InGaSb₂ (100) [zincblende (110)] covered by CdZnTe₂ (112) [zincblende (110)], fit 4 by r²SCAN+rVV10 with HSE06 band edges (remark: not checked against measurements) -> band offset VBM(CdZnTe₂) − VBM(InGaSb₂) -0.76 eV, band offset CBM(CdZnTe₂) − CBM(InGaSb₂) 0.66 eV
I-42d CdSnP2(110) on F-43m CdS(110) by r²SCAN+rVV10 (remark: not checked against measurements) -> band offset VBM(CdSnP₂) − VBM(CdS) 0.92 eV, band offset CBM(CdSnP₂) − CBM(CdS) 0.24 eV